Computed values

formula & space group & case & method & magnetic moment [Bohr magnetons per atom] \\
\hline
FeAg3F7 & Cmmm & +1.8% shear strain between [100] and [001] & GGA-PBEsol & 0.36 \\